Simulation summary

Q: What does r2SCAN+rVV10 give for AgAlSnSe$_4$ [I$\bar{4}$, #82]?
A: The formation energy per atom is -0.58 eV per atom.

Q: What does r2SCAN meta-GGA give for Zr6Ti12O [R-3m]?
A: The formation energy per atom is -0.26 eV per atom.

Q: What does r2SCAN meta-GGA give for Y$_6$FeSb$_2$ [P$\bar{6}$2m, #189]?
A: The formation energy per atom is -0.64 eV per atom.

As measured, Cr8O21 (P-1) has a formation enthalpy of -4743.6 kJ/mol (298 K).
Q: What does r2SCAN meta-GGA give for Cr$_8$O$_{21}$ [P$\bar{1}$, #2]?
A: The formation energy per atom is -1.82 eV per atom.